Computed values

According to r²SCAN+D3(BJ), LuMg3N3O3Sc2 [C2/m] has a mean electron effective mass of 0.25 electron masses.